* Ti₂RuOs (Fm3̄m): MACE-MPA-0 (machine-learned potential) energy of mixing from TiOs and TiRu in the Pm-3m structure 0.786 meV/atom